Simulation summary

Formula, Symmetry, experiment, Method, Result
monoclinic HgPbCs₂Cl₆, C2/m, -, r2SCAN+rVV10, crystal density 4.77 g/cm³; formation energy ΔEcp relative to the most competing phases 28 meV/atom; cohesive energy Ec 2.97 eV per atom
orthorhombic PdTb₂Si₃, Fmmm, -, PBE, crystal density 7.15 g/cm³; formation energy ΔEcp relative to the most competing phases -76 meV/atom; DOS at the Fermi level 0.46 per eV per atom
monoclinic ScMnF₆, C2/m, -, r2SCAN+U, crystal density 2.37 g/cm³; formation energy ΔEcp relative to the most competing phases 35 meV/atom
tetragonal CrYO₄, I4₁/amd, -, r2SCAN+U, crystal density 4.31 g/cm³; formation energy ΔEcp relative to the most competing phases -15 meV/atom
tetragonal Ti₂YSr₃O₈, P4mm, -, r²SCAN, crystal density 5.12 g/cm³; formation energy ΔEcp relative to the most competing phases 62 meV/atom; cohesive energy Ec 6.31 eV per atom; DOS at the Fermi level 0.24 per eV per atom
KMo2Cl4F3, C2, -, r²SCAN, crystal density 3.39 g/cm³; cohesive energy Ec 3.94 eV per atom
tetragonal NiTl₂Cl₅, P4/mmm, -, r2SCAN+U, crystal density 4.79 g/cm³; formation energy ΔEcp relative to the most competing phases 135 meV/atom
HfTa2B7, P2/m, -, r²SCAN, crystal density 10.65 g/cm³; cohesive energy Ec 7.31 eV per atom; DOS at the Fermi level 0.11 per eV per atom
tetragonal WFeBa₂O₆, I4/mmm, -, r2SCAN+U, crystal density 7.44 g/cm³; formation energy ΔEcp relative to the most competing phases -51 meV/atom
monoclinic MoSi₂O₉As, Pc, -, r2SCAN+U, crystal density 3.57 g/cm³
cubic Al₄Pt₁₃Y₆, Im3̄m, -, r²SCAN, crystal density 12.36 g/cm³; formation energy ΔEcp relative to the most competing phases -32 meV/atom; cohesive energy Ec 6.19 eV per atom; DOS at the Fermi level 0.27 per eV per atom
rhombohedral GeAs, R3m, "GeAs (tetragonal high-pressure phase (distorted NaCl), quenched, I4mm): density 6.1 g/cm³ (X-ray density)", r2SCAN+D4, crystal density 5.10 g/cm³; formation energy ΔEcp relative to the most competing phases 109 meV/atom; DOS at the Fermi level 0.25 per eV per atom